We ran B3LYP-D4/C-PCM with no outer waters on aqueous [Fe(OH)3(H2O)3] (distorted octahedral, sextet) and found that its Fe–OH bond length is 1.911 Å and its Fe–O(H2O) bond length is 2.269 Å.